{"formula": "SiH4* → SiH3* + H* on NiSi(111) (Ni/Si-terminated) with 1.3 nm⁻² of preadsorbed N,N'-diisopropylacetamidinate", "case": "1.54 nm² cell, iPr-amd: N,N'-diisopropylacetamidinate", "xc": "RPBE//rev-vdW-DF2", "remark": "any barrier to entering the layer is left out; no saddle was found on the path", "maximum energy along the proposed reaction path, relative to the gas-phase reactant [eV]": 1.07}
{"formula": "surface reaction TiBr4* → TiBr3* + Br* on the silicon-terminated (111) face of C54-phase TiSi2 at an initial N(CH3)2 coverage of 3.7 per nm²", "case": "supercell area of 1.36 nm²", "xc": "RPBE//rev-vdW-DF2", "remark": "the surface itself rearranges; the layer rearranges into a higher form than its reference, and a lower one may exist; the barrier may be far too high, as the top wasn't joined to the reactant; no saddle, as the path falls straight to the products", "maximum energy along the proposed reaction path, relative to the gas-phase reactant [eV]": 2.75}
{"formula": "Si3H8(ads) → SiH3SiH2(ads) + SiH3(ads) on Si-terminated WSi2(112) (tetragonal phase) precovered with 18.5×10¹⁴ W atoms/cm²", "case": "supercell area of 1.24 nm²", "xc": "optB88-vdW//rev-vdW-DF2", "remark": "the same calculation in rev-vdW-DF2 missed its lab check on clean surfaces' barriers; the layer is metastable; no saddle, as the path falls straight to the products; a reactant or product has no intact minimum; further bonds break past the saddle", "maximum energy along the proposed reaction path, relative to the gas-phase reactant [eV]": -6.36}
{"formula": "reaction IrCp(CO)2* → IrCp(CO)* + CO* on Ir(100)", "xc": "r2SCAN+rVV10//rev-vdW-DF2", "remark": "the same calculation in rev-vdW-DF2 missed its lab check; it probably has a faster way to split; no saddle, as the path falls straight to the products", "maximum energy along the proposed reaction path, relative to the gas-phase reactant [eV]": -5.22}